DFT results

1. tetragonal Bi1 Sb2 Sc4 (#122), Cd at the Sb position, substitution level 1/8: DFT-PBEsol electronic density of states near the Fermi level (within about 0.4 eV) 0.958 states/eV per atom
2. TaSn3Te5SSe2 (Pm): r2SCAN+rVV10 volume 29.6 Å3/atom
3. trigonal Be1 Se1 Te2 Zn2 (#156), (11-20) facet, 10.2 Å slab: DFT (LDA) electron affinity χ 3.95 eV
4. orthorhombic B2 Ca1 Ir2 (#70), (010) facet, 9.2 Å slab: rMS-RPBEl electron work function 4.27 eV
5. monoclinic Ba2 Li1 N4 Re1 (#11), W at the Re position, substitution level 1/4: r2SCAN+D3(BJ) total spin magnetic moment of the cell 1 Bohr magnetons, largest local spin magnetic moment μ_spin 0.482 Bohr magnetons
6. tetragonal Ga2 In1 La1 Pt1 (#129), neutral Pt monovacancy, 30 atoms/cell: r2SCAN+SOC electronic density of states near the Fermi level (within about 0.4 eV) 0.403 states/eV per atom
7. tetragonal Ta1 W8 (#139), neutral W monovacancy (next to 2 Ta and 6 W), 27-atom cell, Ta-rich growth conditions: PET-MAD-S 1.6 (machine-learned potential) energy of formation 2.99 eV
8. HfTiSi4 (F222), neutral Hf vacancy, 36-atom cell, from the pure elements: DFT (r2SCAN) energy of formation 3.96 eV
9. monoclinic Fe1 Ni6 Pd2 (#12), (100) facet, 10.2 Å slab: MS-PBEl calculated bandgap energy 0.00 eV
10. monoclinic Al1 Bi1 Ca2 O6 (#14), (010) facet, 8.4 Å slab: DFT (LDA) electron affinity χ 5.57 eV
11. Cu2 Pd1 Y4 Zn1, thin film exposing the (11-20) face, thickness ≈ 7 Å, indexed as {110} in the underlying cubic cell, Li substituted for the outermost Cu: DFT (LDA) (remark: doubtful) electron work function 3.00 eV
12. trigonal Bi2 Sr6 Zn1 (#157), neutral Sr monovacancy (4-fold site), 27 atoms/cell: r2SCAN+rVV10 (remark: doubtful: the average over energy may be far from the value at the Fermi level itself, and can even change the other way) electronic density of states near the Fermi level (within about 0.4 eV) 0.401 states/eV per atom
13. V2CdCl6 (C2/m), sheet, 2 layers: DFT (r2SCAN) (remark: not the ground state) largest local spin magnetic moment μ_spin 2.626 Bohr magnetons
14. rhombohedral Ca1 S1 Se1 Sr1 (#160), neutral Ca monovacancy, 28 atoms/cell: DFT (r2SCAN) (remark: doubtful: the moment doesn't fit the electron count, so bands are partly filled on this k-mesh) total spin magnetic moment of the cell 1.791 Bohr magnetons, largest local spin magnetic moment μ_spin 0.316 Bohr magnetons
15. Au3In5Sb (Imm2), (010) surface, 7.0 Å film: PET-MAD-S 1.6 (machine-learned potential) surface formation energy 0.62 J/m²
16. KCd4As3 (R-3m), neutral As-on-Cd antisite (4-fold site), 32-atom cell, from the pure elements: OFR2 (remark: doubtful: it includes the strain energy of another functional's geometry) energy of formation 1.45 eV